Task: estimate the r2SCAN result for a silver substitutional on vanadium in A15 V3Au (on 1 of 24 sublattice sites).
Answer: electronic density of states near the Fermi level (within about 0.4 eV) 1.215 states/eV per atom